Si3N4/Al0.25Ga0.75N (polar faces), interstitial H (charge +1; 5.1 Å into the Al0.25Ga0.75N from the interface at the N face (000-1) of Al0.25Ga0.75N; nearest its centre are H at 0.0 Å, N at 1.0 Å and Al at 2.0 Å) in a stack by PBEsol on HSE06 geometries (remark: atoms' shifts narrowly missed their lab check; one small model of the interface) → initial-state N 1s BE with the defect minus that without it, for one atom 1.0 Å from the defect center 0.94 eV, initial-state Al 2p BE with the defect minus that without it, for one atom 2.0 Å from the defect center 0.42 eV, initial-state Ga 2p BE with the defect minus that without it, for one atom 2.3 Å from the defect center 0.35 eV, initial-state N 1s BE with the defect minus that without it, for one atom 2.4 Å from the defect center 0.50 eV, initial-state Al 2p BE with the defect minus that without it, for one atom 2.4 Å from the defect center 0.32 eV, initial-state Ga 2p BE with the defect minus that without it, for one atom 2.5 Å from the defect center 0.36 eV
SiO2/GaN (polar faces), N vacancy (charge +3; 1.3 Å into the GaN from the interface at the Ga face (0001) of GaN; nearest its centre are O at 0.2 Å, Ga at 1.8 Å and Ga at 2.0 Å) in a stack by PBEsol on HSE06 geometries (remark: atoms' shifts narrowly missed their lab check; one small model of the interface; includes a wider rearrangement of the stack; atoms move off their sites) → defect-induced N 1s XPS binding energy shift in the initial-state approximation for the one atom of the lower-valued of 2 types located 3.1 Å from the center of the defect 1.10 eV, initial-state N 1s BE shift due to the defect for the atom with the higher of 2 distinct values 3.1 Å from its center 1.87 eV, defect-induced ΔEB(N 1s) (initial state, one atom 3.2 Å from the defect center, 3rd highest of 3 distinct values there) 0.89 eV, initial-state ΔBE of N 1s induced by the defect, mean of 2 atoms at 3.2 Å from the defect's centre, the 2nd most positive of 3 sorts at that distance 0.97 eV, initial-state N 1s binding-energy shift caused by the defect (mean over 2 atoms 3.2 Å from the defect's centre, the highest in value of 3 sorts there) 1.12 eV, initial-state O 1s BE with the defect minus that without it, for one atom 3.2 Å from the defect center 1.36 eV
Al0.25Ga0.75N grown pseudomorphically on GaN(0001), interstitial H (charge +1; 5.4 Å into the GaN from the interface at the N face (000-1) of GaN; nearest its centre are H at 0.0 Å, N at 1.0 Å and Ga at 2.0 Å) in a stack by PBEsol on HSE06 geometries (remark: atoms' shifts narrowly missed their lab check; one small model of the interface; the alloy is an ordered stand-in) → change in N 1s binding energy on introducing the defect (initial-state model, 2-atom average at 2.7 Å from the defect centre) 0.56 eV
TiN(001)/HfO2(010)/TiN(001) heterostructure with HfO2 in the monoclinic phase, interstitial F (2.3 Å into the electrode from the electrode's outer plane; nearest its centre are F at 0.0 Å, Ti at 2.2 Å and Ti at 2.2 Å) in a stack by PBEsol on r²SCAN geometries (remark: atoms' shifts narrowly missed their lab check; one small model of the interface; the stack has a lower, rebuilt form; includes a wider rearrangement of the stack; atoms move off their sites) → defect-induced N 1s XPS binding energy shift in the initial-state approximation for the one atom of the lower-valued of 2 types located 2.9 Å from the center of the defect -0.10 eV, change in N 1s binding energy on introducing the defect (initial-state model, 2-atom average for the higher-valued of 2 kinds of site 2.9 Å from the defect centre) 0.08 eV, initial-state Ti 2p BE with the defect minus that without it, for one atom 2.9 Å from the defect center -0.09 eV, initial-state N 1s BE with the defect minus that without it, for one atom 3.0 Å from the defect center 0.11 eV, change in N 1s binding energy on introducing the defect (initial-state model, 2-atom average at 3.1 Å from the defect centre) 0.00 eV
Al2SiO5/GaN(0001) stack, N dangling bond (backed by three Ga) (charge 0; spin moment 1 μB; 1.2 Å into the GaN from the interface at the N face (000-1) of GaN; nearest its centre are N at 0.0 Å, Ga at 1.9 Å and Ga at 1.9 Å) in a stack by PBEsol on HSE06 geometries (remark: atoms' shifts narrowly missed their lab check; one small model of the interface) → change in N 1s binding energy on introducing the defect (initial-state model, 4-atom average at 3.2 Å from the defect centre) -0.02 eV, initial-state N 1s BE with the defect minus that without it, for one atom 3.3 Å from the defect center -0.02 eV, initial-state O 1s BE with the defect minus that without it, for one atom 3.3 Å from the defect center -0.08 eV, initial-state O 1s BE with the defect minus that without it, for one atom 3.5 Å from the defect center -0.10 eV, initial-state Al 2p BE with the defect minus that without it, for one atom 3.6 Å from the defect center -0.05 eV
Si4O5N2 on (001) silicon, O vacancy (charge 0; 4.2 Å into the amorphous Si4O5N2 from the interface; nearest its centre are Si at 1.3 Å, Si at 1.4 Å and O at 2.3 Å) in a stack by PBEsol on HSE06 geometries (remark: atoms' shifts narrowly missed their lab check; one small model of the interface) → initial-state N 1s BE with the defect minus that without it, for one atom 3.4 Å from the defect center 0.04 eV, initial-state Si 2p BE with the defect minus that without it, for one atom 3.6 Å from the defect center 0.03 eV, initial-state Si 2p BE with the defect minus that without it, for one atom 3.9 Å from the defect center 0.03 eV